## cubic sodium tetraselenophosphate(110) surface, top layer half a plane of Na, then Se, from the bulk band edges
r²SCAN results
ionization energy: 4.30 eV

## kieserite (MgSO4·H2O), self-trapped hole (STH)
r²SCAN results
trapping energy: 0.91 eV
level above valence band: 2.28 eV
distortion energy: 1.37 eV

## Al0.25V1.75O3 in C2/c, random solid solution
r2SCAN+U results
mean nearest neighbour distances (V–O): 2.02 Å
mean nearest neighbour distances (Al–O): 1.95 Å

## SrLa2IrO6(10-1) surface in P21/c, top layer O, then O and O
r²SCAN results
calculated gap at face: 0.16 eV

## Ca2SiSe4 in Pnma, Se vacancy, site 8d at 0.17 0.54 0.26, in the growth that favours it most
r2SCAN+rVV10 with HSE06 band edges results
remark: further charges may be stable
formation energy with Fermi level at valence band top (charge +2): -0.01 eV
formation energy with Fermi level at valence band top (charge +1): 1.01 eV
formation energy with Fermi level at valence band top (charge 0): 2.31 eV

## Cu2ZnSiSeS3 in Cm, (110) surface, ending in half a plane of Zn over Se, from the bulk band edges
r²SCAN results
electron affinity: 3.48 eV

## MoFe2B4 in Immm, Fe/Mo site exchange, charge: 0
r²SCAN results
energy to exchange two nearby atoms: 1.43 eV

## Ga2AlSb3 in I-4m2, point defect Mg_Al
DD-RSH-CAM results
transition level above valence band (0/-1): 0.02 eV
transition level below conduction band (0/-1): 1.26 eV

## Zr8N7 in C2/m
r²SCAN results
volume: 12.9 Å³/atom

## Ba3Y2Cu2PtO10 in C2/m, (11-1) surface, ending in O over BaCu
r²SCAN results
empty surface states below conduction bottom: 0.82 eV
tensile surface stress averaged over directions: 1.0 N/m

## strontium dialuminate (SrAl4O7) in C2/c, point defect N_O, at (0.19, 0.45, 0.1), Wyckoff 8f
r2SCAN with HSE06 band edges results
zero phonon line (electron capture at charge 0): 3.33 eV
relaxation energy (electron capture at charge 0): 1.49 eV
mean phonon energy (electron capture at charge 0): 72 meV
classical barrier to nonradiative capture (electron capture at charge 0): 0.57 eV
emission peak if radiative (electron capture at charge 0): 1.85 eV
emission width at 300 K (electron capture at charge 0): 0.82 eV

## As2Te0.722Se2.278 in C2/m, random solid solution
r2SCAN+rVV10 results
mixing energy: 7.4 meV/atom
interaction parameter: 0.068 eV per shared site
density: 5.47 g/cm³
volume above Vegard's law: 0.9 %

## Ca3Al2Si3O12 in Ia-3d, point defect B_Si
r2SCAN with HSE06 band edges results
remark: further charges may be stable
zero phonon line (electron capture at charge 0): 5.18 eV
relaxation energy (electron capture at charge 0): 1.52 eV
mean phonon energy (electron capture at charge 0): 79 meV
lower bound on the Huang Rhys factor (electron capture at charge 0): 19.3
classical barrier to nonradiative capture (electron capture at charge 0): 2.21 eV
emission peak if radiative (electron capture at charge 0): 3.67 eV

## anti-Ruddlesden–Popper Ba4As2O, point defect V_Ba^{0}, 4c site (0, 0.5, 0), under Ba-rich conditions
r2SCAN+rVV10 results
formation energy: 3.35 eV

## tribarium silicate (Ba3SiO5) in I4/mcm, point defect O_i
DD-RSH-CAM results
remark: further charges may be stable
transition level above valence band (0/-2): 3.86 eV
transition level below conduction band (0/-2): 2.67 eV

## HgIn4P4S in R3m, point defect V_S
HSE06 results
transition level above valence band (+2/0): 0.59 eV
transition level below conduction band (+2/0): 0.58 eV